Simulation summary

GGA-PBEsol gives AlIn2La3 (space group P-3m1) a bulk elastic modulus of 55 GPa.

GGA-PBEsol predicts that BeZnTe2 (space group I-42d) has a bulk elastic modulus of 55 GPa.

GGA-PBEsol gives MoB3 (space group R-3m) a bulk elastic modulus of 283 GPa.

GGA-PBEsol predicts that Pd4Fe5Cr (space group Cmmm) (remark: doubtful) has a bulk elastic modulus of 191 GPa.

HSE predicts that Sn3AlTa2 (space group Fmm2) has a bulk elastic modulus of 99 GPa.

HSE12s predicts that CuZnAs (space group P63mc) has a bulk elastic modulus of 73 GPa.

GGA-PBEsol gives NbAu3 (space group Pmmn) a bulk elastic modulus of 196 GPa.

GGA-PBEsol gives Nb4Ta2C3 (space group P3m1) a bulk elastic modulus of 246 GPa.

LDA gives ZrSn2O6 (space group P-31m) a bulk elastic modulus of 207 GPa.

PET-OMAD-S (machine-learned potential) predicts that Au8TiTa (space group Cmmm) has a bulk elastic modulus of 163 GPa.

r²SCAN predicts that V2ScLuO8 (space group I-4) has a bulk elastic modulus of 170 GPa.

PET-MAD-S 1.6 (machine-learned potential) gives Be3HgS2Se2 (space group Fmm2) a bulk elastic modulus of 77 GPa.

HSE predicts that SnPbIn2Rb2 (space group P4mm) has a bulk elastic modulus of 17 GPa.

PET-OMat-S (machine-learned potential) gives ordered Hf3Mo0.5W0.5Co2 (space group I4/mmm) a bulk elastic modulus of 158 GPa.

GGA-PBEsol predicts that LaZnGa2 (space group P4/mmm) has a bulk elastic modulus of 65 GPa.

GGA-PBEsol predicts that Al2Mo3Ti2Ta (space group C2) has a bulk elastic modulus of 184 GPa.